ZrAl3(103) slab (I4/mmm, no. 139), outer planes as cut: Al/Zr/Al/Zr at depths of 0.0/0.4/0.8/1.3 Å, axes: 4.0 × 4.0 × 17.3 Å; rev-vdW-DF2 (remark: not checked against measurements); specific surface energy (at mid-range chemical potentials) 2.20 J/m²; specific surface energy (Al-poor limit) 2.10 J/m²; specific surface energy (Al-rich limit) 2.31 J/m²
PtAl2(111) slab (Fm-3m, no. 225), outer planes as cut: Pt/Al/Al/Pt at depths of 0.0/0.9/2.6/3.4 Å; rev-vdW-DF2 (remark: not checked against measurements); specific surface energy (at mid-range chemical potentials) 2.28 J/m²; specific surface energy (Al-poor limit) 2.09 J/m²; specific surface energy (Al-rich limit) 2.47 J/m²